Calculated properties

Crystal; Theory; Result
hexagonal LaZn5(0001) deposited on orthorhombic KAs(001); r²SCAN+rVV10; "shortest distance across the interface 2.52 angstrom; interface dipole (ID) 3.20 eV"
fcc Cu(110) deposited on rhombohedral ZnSnF6(01-12), coincidence cell 2; r²SCAN+rVV10; "shortest distance across the interface 2.00 angstrom; interface dipole (ID) -1.25 eV"
face-centered cubic Au(100) deposited on cubic MgTe2(100), coincidence cell 3; r²SCAN+rVV10; "shortest distance across the interface 2.71 angstrom; interface dipole (ID) 0.499 eV"
β-Ta2N(10-10) deposited on orthorhombic BaBr2(001); r²SCAN+rVV10; "shortest distance across the interface 2.72 angstrom; interface dipole (ID) 1.62 eV"
pyrite-type PdSb2(100) deposited on orthorhombic GeF2(011); r²SCAN+rVV10; "shortest distance across the interface 3.11 angstrom; interface dipole (ID) -0.353 eV"
cubic ScPt(111) deposited on hexagonal MoS2(0001); r²SCAN+rVV10; "shortest distance across the interface 2.53 angstrom; interface dipole (ID) -1.94 eV"
hexagonal Hf(0001) deposited on cubic GaP(110); r²SCAN+rVV10; "shortest distance across the interface 2.44 angstrom; interface dipole (ID) 0.0184 eV"
orthorhombic CrB(010) deposited on monoclinic Pb2O3(10-1); r²SCAN+rVV10; "shortest distance across the interface 1.65 angstrom; interface dipole (ID) -0.382 eV"
cubic LaSb(100) deposited on chalcopyrite MgGeP2(110); r²SCAN+rVV10; "shortest distance across the interface 2.59 angstrom; interface dipole (ID) -0.577 eV"
413 MAX phase AlTi4N3(0001) deposited on β-ZrMo2O8(20-1); r²SCAN+rVV10; "shortest distance across the interface 1.95 angstrom; interface dipole (ID) -0.0860 eV"
orthorhombic V6Si5(010) deposited on orthorhombic Ca2Ge(001); r²SCAN+rVV10; "shortest distance across the interface 2.48 angstrom; interface dipole (ID) 2.08 eV"
hexagonal Hf5Ge3(10-10) deposited on B3 BeTe(110); r²SCAN+rVV10; "shortest distance across the interface 2.41 angstrom; interface dipole (ID) -0.255 eV"
R-3c LaCuO3(01-12) on P212121 BaSiO3(001); r²SCAN+rVV10; "shortest distance across the interface 1.84 angstrom; interface dipole (ID) 1.74 eV"
3C-Ag(100) deposited on orthorhombic LaOS(110), coincidence cell 3; r²SCAN+rVV10; "shortest distance across the interface 2.48 angstrom; interface dipole (ID) 1.25 eV"
rhombohedral YOF(0001) deposited on cubic BP(100), coincidence cell 4; r²SCAN+rVV10; shortest distance across the interface 2.88 angstrom
Pbcn Mo2C(010) on R-3c IrF3(01-12); r²SCAN+rVV10; "shortest distance across the interface 2.13 angstrom; interface dipole (ID) -3.21 eV"
cubic Sc3InN(111) deposited on rhombohedral Ca2Pt3O8(0001); r²SCAN+rVV10; "shortest distance across the interface 1.91 angstrom; interface dipole (ID) 1.81 eV"
cubic TiN(100) deposited on cubic Mg2Ge(111); r²SCAN+rVV10; "shortest distance across the interface 2.20 angstrom; interface dipole (ID) -0.155 eV"
3C-Ag(110) deposited on rhombohedral RbLuS2(10-14); r²SCAN+rVV10; "shortest distance across the interface 2.55 angstrom; interface dipole (ID) 1.48 eV"
tetragonal SrNb4O6(001) deposited on cubic C(100); r²SCAN+rVV10; shortest distance across the interface 2.06 angstrom
Im-3m Li(100) on Pna21 CdP2(100); r²SCAN+rVV10; "shortest distance across the interface 2.44 angstrom; interface dipole (ID) -0.550 eV"
hexagonal YSi2(10-11) deposited on tetragonal AgTcO4(001); r²SCAN+rVV10; "shortest distance across the interface 1.65 angstrom; interface dipole (ID) -1.51 eV"
cubic VN(100) deposited on tetragonal SrHCl(001); r²SCAN+rVV10; "shortest distance across the interface 2.80 angstrom; interface dipole (ID) 0.378 eV"
Fd-3m Si(100) on R-3c PrAlO3(01-12), fit 3; r²SCAN+rVV10; shortest distance across the interface 1.66 angstrom
B1 NdTe(100) deposited on polar orthorhombic ZrO2(100); r²SCAN+rVV10; "shortest distance across the interface 2.20 angstrom; interface dipole (ID) -0.893 eV"
P21/m MoTe2(001) on R-3m RbDyS2(0001); r²SCAN+rVV10; "shortest distance across the interface 3.65 angstrom; interface dipole (ID) 2.88 eV"
P-3m1 Ta2C(01-11) on I-42m Cu2CdSiTe4(103); r²SCAN+rVV10; "shortest distance across the interface 1.97 angstrom; interface dipole (ID) -0.0782 eV"
body-centered cubic Ta(110) deposited on rhombohedral IrF3(01-12), coincidence cell 4; r²SCAN+rVV10; "shortest distance across the interface 2.13 angstrom; interface dipole (ID) -2.46 eV"
P-6m2 NbN(10-10) on Pnma SrZrO3(101), fit 3; r²SCAN+rVV10; "shortest distance across the interface 2.22 angstrom; interface dipole (ID) 1.61 eV"
Fd-3m C(111) on R-3m CuCrO2(1-102); r²SCAN+rVV10; shortest distance across the interface 1.45 angstrom
TiSi2(111) [Fddd] deposited on tetragonal SnO2(100), coincidence cell 2; r²SCAN+rVV10; "shortest distance across the interface 1.62 angstrom; interface dipole (ID) -1.57 eV"
skutterudite CoSb3(110) deposited on cubic C(110), coincidence cell 2; r²SCAN+rVV10; shortest distance across the interface 2.02 angstrom